Simulation summary

formula & space group & case & functional & remark & result \\
\hline
ordered AlSe$_{0.5}$S$_{0.5}$ & P2$_{1}$/m, monoclinic & - & r2SCAN & doubtful: it includes the strain energy of another functional's geometry & E$_{form}$ -0.93 eV per atom \\
Ga$_{3}$FeSc$_{3}$Ge$_{2}$ & P-62m, hexagonal & - & r2SCAN & - & a-axis lattice constant 6.652 Å; unit-cell parameter c 3.959 Å; ρ$_{calc}$ 5.965 g/cm3; mean NN distance 2.583 Å; smallest first-neighbour distance of gallium 2.509 Å; distance from gallium to the furthest atom in its first coordination sphere 2.671 Å \\
Mn6FeInO2 & Fm-3m & - & BLYP & doubtful: it includes the strain energy of another functional's geometry & E$_{form}$ -0.35 eV per atom \\
Ga4AlAs3Sb2 & Imm2 & -0.75% biaxial strain in the (100) plane & SevenNet-0+D3(BJ) (machine-learned potential) & - & strain-induced change in total energy 0.857 meV per atom; mean biaxial stress (tension positive) -0.731 GPa \\
AlGa$_{2}$Ni$_{4}$Gd & R-3m, rhombohedral & - & SevenNet-0 (machine-learned potential) & - & lowest zone-center optical phonon frequency (negative if imaginary) 71.23 1/cm \\
Cu$_{3}$CS$_{4}$ & I-42m, tetragonal & -1% uniaxial strain along [001] & PBEsol & - & calculated band-gap energy 0.00 eV \\
Ta2CoIrSi2 & P-4m2 & - & HSE06 & - & calculated minimum direct energy gap 1.766 eV \\
PdRh & I4$_{1}$/amd, tetragonal & +3% uniaxial strain along [001] & r2SCAN & - & calculated band-gap energy 0.00 eV \\